First-principles data

Sc6CN2 (C2/m, no. 12), (100) surface plane, film thickness 13.7 Å by DFT-PBEsol => work function 2.83 eV
SnTiZr (P-62m, no. 189) by MACE-MPA-0 (machine-learned potential) => shear modulus (Hill average) 46.89 GPa, Young's modulus (Hill average) 123.1 GPa, elastic constant C11 167.5 GPa, elastic constant C12 88.53 GPa, elastic constant C13 88.76 GPa, elastic constant C33 129.7 GPa
CuKTe (P-6m2, no. 187), (11-20) surface plane, film thickness 11.0 Å by DFT-PBEsol => electron affinity 2.66 eV
ScKTe4 (P4/nbm, no. 125) by DFT (LDA) => density of states within about 0.4 eV of the Fermi level 0.298 states/eV per atom
W2Nb (P-3m1, no. 164), (10-10) surface plane, film thickness 11.7 Å by DFT-r2SCAN => surface energy 3.51 J/m2
ReMoS4, neutral molybdenum vacancy (V_Mo) (site 1 of 2) in a sheet, 36-atom simulation cell by DFT-r2SCAN (remark: doubtful: a missing or small moment may come from starting with too little spin, or none) => work function 5.04 eV
AlAuS2 (P2/c, no. 13) by r²SCAN+rVV10 => hole mass (harmonic mean over directions) 0.363 m_e
Al2GaPSb2 (Imm2, no. 44), (100) surface plane, film thickness 6.3 Å by N12-SX => electron affinity 4.68 eV